DFT results

Si-O bond-breaking step in wet etching of SiO2 (modeled by the Si(OH)F2-OSiH3 cluster) by liquid water, 6 further explicit waters, in pure water, associative path / ωB97M-V/SMD//B3LYP-D4 (remark: this method missed its lab check) / Gibbs energy of the product complex relative to the separated reactants (25 °C): 18.5 kJ/mol
oxidative attack by aqueous Cl2 on the Ge–H bond of the Ge model cluster GeH(GeH3)2-H, 3 further explicit waters, etchant at 1 mol/L, one-step oxidation / LC-ωPBE-D3(BJ)/SMD//B3LYP-D4 (remark: this method missed its lab check) / Gibbs energy of the product complex relative to the separated reactants (25 °C): -285.2 kJ/mol
the aqueous cleavage of the Si-O bond of SiF-O at a corner of the cage Si4O6, whose other corners bear H (a cluster model of SiO2) by water (helped by H3PO4), 3 further explicit waters, etchant at 1 mol/L, associative path / ωB97M-V/SMD//B3LYP-D4 (remark: this method missed its lab check) / Gibbs energy of the product complex relative to the separated reactants (25 °C): -62.5 kJ/mol
the aqueous cleavage of the Si-Si bond of SiH2(OH)-SiH3 (a cluster model of silicon) by OH⁻ with N(CH3)4⁺, 3 further explicit waters, etchant at 1 mol/L, its parts already together, associative path / r²SCAN-D4/SMD//B3LYP-D4 (remark: this method missed its lab check) / Gibbs energy of the product complex relative to the separated reactants (25 °C): -111.6 kJ/mol
aqueous reaction of HF with the hydrogen-terminated Si10 cage that cleaves the SiF2-Si bond at an edge site representing the (100) surface, 3 further explicit waters, etchant at 1 mol/L, associative path / ωB97M-V/C-PCM//B3LYP-D4 (remark: this method missed its lab check) / Gibbs energy of the product complex relative to the separated reactants (25 °C): -73.0 kJ/mol
the aqueous cleavage of the Ge-O bond of Ge(OH)3-OSiH3 (a cluster model of SiGe's oxide) by HF, 6 further explicit waters, etchant at 1 mol/L, associative path / r²SCAN-D4/SMD//B3LYP-D4 (remark: this method missed its lab check) / Gibbs energy of the product complex relative to the separated reactants (25 °C): 18.9 kJ/mol
aqueous cleavage of the Si-Si bond of Si(OH)2-Si on an edge of a ten-atom silicon cage capped with H, as on a (100) face (a cluster model of silicon), by F⁻ with NH4⁺, 3 further explicit waters, etchant at 1 mol/L, its parts already together, associative path / LC-ωPBE-D3(BJ)/SMD//B3LYP-D4 (remark: this method missed its lab check) / Gibbs energy of the product complex relative to the separated reactants (25 °C): -47.2 kJ/mol
the aqueous cleavage of the Si-O bond of Si(OH)F2-OH by H2F3⁻, 3 further explicit waters, etchant at 1 mol/L, associative path / PBE0-D3(BJ)/SMD//B3LYP-D4 (remark: this method missed its lab check) / Gibbs energy of the product complex relative to the separated reactants (25 °C): -41.9 kJ/mol
F⁻-induced Si–Ge bond scission in the SiGe model cluster Si(GeH3)(OH)2-GeH3 in water, 1 further explicit water, etchant at 1 mol/L, associative path / ωB97M-V/C-PCM//B3LYP-D4 (remark: this method missed its lab check; with so few waters the separated reactants lie too high, so the etchant seems too reactive) / Gibbs energy of the product complex relative to the separated reactants (25 °C): -88.7 kJ/mol
splitting of MoO2(OH)-OMoO2OH (model cluster for MoO3) at its Mo–O bond by aqueous HF with two etchant molecules taking part, 3 further explicit waters, etchant at 1 mol/L, its parts already together, a path on which the metal first binds the new group / LC-ωPBE-D3(BJ)/SMD//B3LYP-D4 (remark: this method missed its lab check; includes the metal's uptake of water; the metal may hold too few waters; forms with a further bridge, which can be much lower, were left out) / Gibbs energy of the product complex relative to the separated reactants (25 °C): -10.8 kJ/mol
H3PO4-assisted hydrolysis of the Si–Ge bond in the SiGe cluster model Si(OH)3-GeH3 in aqueous solution, 3 further explicit waters, etchant at 1 mol/L, associative path / r²SCAN-D4/SMD//B3LYP-D4 (remark: this method missed its lab check) / Gibbs energy of the product complex relative to the separated reactants (25 °C): -69.3 kJ/mol
the aqueous cleavage of the Al-N bond of AlF2(H2O)-NHAl(OH)2(H2O) (a cluster model of AlN) by HF2⁻, 3 further explicit waters, etchant at 1 mol/L, a path on which the metal first binds the new group / ωB97M-V/C-PCM//B3LYP-D4 (remark: this method missed its lab check; includes the metal's uptake of water; the metal may hold too few waters; forms with a further bridge, which can be much lower, were left out) / Gibbs energy of the product complex relative to the separated reactants (25 °C): -104.5 kJ/mol
breaking of the Ta-O bond in a cluster model of Ta2O5, TaO(OH)2-OTaO(OH)2, on reaction with H2PO4⁻ in the aqueous phase, 3 further explicit waters, etchant at 1 mol/L, a path on which the metal first binds the new group / ωB97M-V/SMD//B3LYP-D4 (remark: this method missed its lab check; includes the metal's uptake of water; the metal may hold too few waters; forms with a further bridge, which can be much lower, were left out) / Gibbs energy of the product complex relative to the separated reactants (25 °C): -82.4 kJ/mol
the aqueous cleavage of the Si-Ge bond of Si(OH)3-GeH3 (a cluster model of SiGe) by HF2⁻ with NH4⁺, 3 further explicit waters, etchant at 1 mol/L, its parts already together, associative path / ωB97M-V/SMD//B3LYP-D4 (remark: this method missed its lab check) / Gibbs energy of the product complex relative to the separated reactants (25 °C): -90.4 kJ/mol